## AgZnGaS3 (C222), temperature: 300, bands: hse06, carriers: holes, doping: 19
perturbation theory (r²SCAN) results
ion-clamped dielectric constant passed to AMSET: 6.1

## Ti2NbO6 (titanium niobium oxide) (No. 136), (100) surface plane
r2SCAN results
work function φ: 4.75 eV

## Fe6SiB2 (Immm), (011) surface
r2SCAN results
surface formation energy: 2.39 J/m^2

## Y3PtAg2 intermetallic (No. 164)
the Boltzmann equation for a metal (r²SCAN, scaled by Ziman's formula, with PBEsol's spin-orbit correction) results
phonon contribution to the electrical resistivity at 77 K (Ziman formula): 5.01 uOhm cm

## Ti2AsTe2 (R-3m)
Eliashberg theory (on r²SCAN's linear response, with PBEsol's spin-orbit correction) results
linear specific heat coefficient γel (r2SCAN, incl. any SOC correction): 6.82 mJ/(mol K²)
superconducting transition temperature from anisotropic Eliashberg theory in r2SCAN, including any correction for spin-orbit coupling: 0.0 K
λe-ph: 0.323
r2SCAN-based isotropic Migdal–Eliashberg critical temperature corrected for spin-orbit interaction where applicable: 0.0 K
λ⟨ω²⟩ (r2SCAN, with any SOC correction): 154 meV²
Allen–Dynes logarithmic average frequency: 18.5 meV

## Mg2TeI2 (R-3m)
HSE06 with spin-orbit coupling results
signed inversion gap at the HSE06 level (positive if normal, negative if inverted): 3.11 eV
energy gap Eg from HSE06 with spin-orbit interaction: 2.04 eV
topologically nontrivial band gap calculated with HSE06: 0.00 eV

## brannerite-type MgV2O6
r2SCAN results
net magnetic moment μ: 0.00 μ_B/atom

## Zn2TeS (Cm)
AMSET without the carriers' screening of phonons (r²SCAN's bands fitted to HSE06's, with spin-orbit coupling) results
relative contribution of polar optical phonons to electron scattering in the pure crystal at 600 K: 97 %
thermoelectric power factor (PF) anisotropy ratio, best/worst axis, with electron doping optimised for the best axis (AMSET, T = 600 K): 1.0
n-type PF_max at 600 K (AMSET, best axis): 4.6 μW/(cm K²)
n-type electrical conductivity from AMSET at a carrier density of 10¹⁹ cm⁻³ and T = 600 K: 149 S/cm
electron mobility at n = 10¹⁹ cm⁻³ and 600 K (AMSET): 93 cm2/V·s

## Ca2Ti3O8 (C2/m)
r2SCAN results
BTE-calculated LTC along the a axis at 300 K using r2SCAN: 2.88 W/m·K
lattice thermal conductivity along the b axis at 300 K (BTE, r2SCAN): 3.06 W/m·K
lattice thermal conductivity along the c axis at 300 K (BTE, r2SCAN): 3.33 W/m·K
κ-weighted median phonon MFP (r2SCAN, BTE, 300 K): 16.3 nm
average lattice thermal conductivity κL at 300 K without isotope scattering (Boltzmann transport equation, r2SCAN): 3.06 W/m·K
relative weight of four-phonon processes in the scattering of heat-conducting phonons at 300 K (r2SCAN Boltzmann transport): 20.9 %

## ZrRu2Au intermetallic (No. 123)
r2SCAN results
root mean square Fermi velocity: 4.84 10⁵ m/s
a-axis plasma energy ħω_p: 5.92 eV
ωp,b: 5.92 eV
c-axis plasma frequency: 5.13 eV

## Mg2InSbN4 (No. 31), temperature: 300, mass of: In, mass: 24.3
Boltzmann equation in r²SCAN, with In's mass set to 24.3 results
share of κ_lat due to interband phonon tunnelling at 300 K (r2SCAN, Boltzmann equation, mass substitution on one element): 0.33 %
4-phonon to total scattering rate ratio τ_4ph⁻¹/τ_tot⁻¹ for heat-carrying modes with one element's mass rescaled (phonon BTE, r2SCAN, 300 K): 2.6 %
κ-weighted median phonon MFP at 300 K with mass substitution on one element (Boltzmann transport, r2SCAN meta-GGA): 317.9 nm
r2SCAN phonon thermal conductivity in the a direction at 300 K from Boltzmann transport theory with one element's mass artificially altered: 57.52 W/m·K
b-direction κph at 300 K from the Peierls–Boltzmann equation at the r²SCAN level, with one element assigned a different atomic mass: 44.93 W/m·K
lattice thermal conductivity along the c axis at 300 K (BTE, r2SCAN, one element's mass modified): 55.65 W/m·K

## CdZn2O3 (cadmium zinc oxide) (No. 9)
AMSET without the carriers' screening of phonons (r²SCAN's bands fitted to HSE06's, with spin-orbit coupling) results
p-type carrier mobility at 600 K computed with AMSET: 3 cm2/V·s
maximum p-type power factor at 600 K from AMSET: 12.5 μW/(cm K²)
AMSET thermopower at 600 K for 10¹⁹ cm⁻³ hole doping: 541 μV K⁻¹
maximum p-type thermoelectric figure of merit at 600 K (assumed κL): 0.52
hole mobility μh at 600 K along the second-highest-mobility axis (AMSET): 3 cm2/V·s
intrinsic hole–polar-phonon scattering rate at 600 K: 240.1 per ps

## alpha-CsCl, (111) surface plane
r2SCAN results
surface formation energy: 0.22 J/m^2

## LaP7 (P21/c)
HSE06 results
net magnetic moment μ: 0.00 μ_B/atom

## Ba3FeTa2O9 (barium iron tantalum oxide) (No. 164)
Boltzmann equation in r²SCAN+U results
wave-like tunneling fraction of the lattice thermal conductivity at 300 K from the Boltzmann transport equation with r2SCAN+U: 7.51 %

## Ga2Te5 (C2/m)
a calculation of effective masses (r²SCAN on HSE06+D3's structure, without spin-orbit coupling) results
m*_DOS,e: 1.42 m_0
DOS effective mass md* for holes: 0.84 m_0
average hole effective mass: 0.33 m_0
minimum CB to CB+1 separation ΔE_min around the CBM: 0.27 eV
smallest principal value of the conduction-band effective mass tensor: 0.32 m_0
electron effective mass in the heaviest direction: 3.34 m_0

## inverse spinel NiFe2O4 (Imma)
Boltzmann equation in r²SCAN+U results
wave-like tunneling fraction of the lattice thermal conductivity at 300 K from the Boltzmann transport equation with r2SCAN+U: 1.58 %
average phonon linewidth-to-frequency ratio at 300 K from the Boltzmann transport equation with r2SCAN+U: 1.15 %

## Cu3V2O8 (copper vanadium oxide) (No. 2)
r²SCAN+U results
enthalpy of formation: -1.61 eV per atom

## SrMgCrF7 (strontium magnesium chromium fluoride) (No. 14)
harmonic phonons (r²SCAN+U, with PBEsol+U's Born charges) results
lowest optical phonon frequency at Γ from r2SCAN+U (negative if imaginary): 48 1/cm
highest Γ-point phonon frequency without LO-TO splitting (r2SCAN+U): 622 1/cm
minimum phonon frequency over cell-doubling q-points calculated with r2SCAN+U (negative values indicate imaginary modes): 36 1/cm
largest imaginary phonon frequency (r2SCAN+U, reported as negative, 0 if none): 0 1/cm
upper limit of the r²SCAN+U phonon spectrum: 635 1/cm
average phonon frequency (r2SCAN+U): 299 1/cm

## Y3PtO (Cmcm)
r2SCAN results
remark: without scattering by electrons; metallic, and in good metals electrons carry most of the heat; the lattice part leaves out scattering by electrons, so may be too high
BTE-calculated LTC along the a axis at 300 K using r2SCAN: 1.69 W/m·K
lattice thermal conductivity along the b axis at 300 K (BTE, r2SCAN): 0.96 W/m·K
lattice thermal conductivity along the c axis at 300 K (BTE, r2SCAN): 1.49 W/m·K
average lattice thermal conductivity κL at 300 K without isotope scattering (Boltzmann transport equation, r2SCAN): 1.38 W/m·K
phonon thermal conductivity κph in the direction where it is highest, from the Boltzmann equation with r2SCAN at 300 K: 1.69 W/m·K

## kappa-phase Zr9Mo4B, (10-11) surface plane
r2SCAN results
work function φ: 3.76 eV

## Sc4HfN5 (scandium hafnium nitride) (No. 139)
Eliashberg theory (on r²SCAN's linear response, with PBEsol's spin-orbit correction) results
linear specific heat coefficient γel (r2SCAN, incl. any SOC correction): 4.03 mJ/(mol K²)
superconducting transition temperature from anisotropic Eliashberg theory in r2SCAN, including any correction for spin-orbit coupling: 1.2 K
λe-ph: 0.27
superconducting Tc within the isotropic approximation to Eliashberg theory: 0.0 K
λ⟨ω²⟩ (r2SCAN, with any SOC correction): 723 meV²
logarithmic average phonon frequency ω_log in r2SCAN, including any spin-orbit correction: 43.8 meV

## La2CdSi2 (lanthanum cadmium silicide) (No. 127)
r²SCAN+rVV10 results
density ρ: 5.92 g/cc
formation energy with respect to competing phases: -1 meV/atom
cohesive energy: 4.60 eV per atom
D(EF): 0.43 per eV per atom

## Ti4Zn3Al intermetallic (No. 47)
PBEsol results
net magnetic moment μ: 0.00 μ_B/atom

## BeSiP2 (I-42d)
GW (G0W0@r²SCAN) results
calculated band gap: 2.11 eV

## A15 Nb3Ir
r2SCAN results
enthalpy of formation: -0.49 eV per atom

## SnV3O9 (tin vanadium oxide) (No. 9)
r²SCAN+U results
remark: the magnetic order is undecided
max. atomic moment: 0.56 Bohr magnetons
μ_0M_s: 0.06 T
E(lowest non-FM order) − E(FM): 1 meV per magnetic atom

## ordered SnTe0.5S0.5 (No. 11), gap: HSE06, wavelength: 589, thickness: 500
r²SCAN+rVV10 with independent particles and HSE06's gap, where absorption reaches 1 per μm results
remark: by direct transitions alone, 0.20 eV above the indirect gap
E(α = 1 μm⁻¹): 1.00 eV

## two-layer pseudowollastonite (CaSiO3)
HSE06 results
calculated band gap: 6.57 eV

## Ti4GeN2 (No. 63)
r2SCAN results
net magnetic moment μ: 0.00 μ_B/atom

## PbDy2Te4 (lead dysprosium telluride) (No. 10)
HSE06 results
atomic volume: 35.8 A^3/atom

## AcGaN (actinium gallium nitride) (No. 166), (10-11) surface plane
r²SCAN+rVV10 results
surface formation energy: 1.22 J/m^2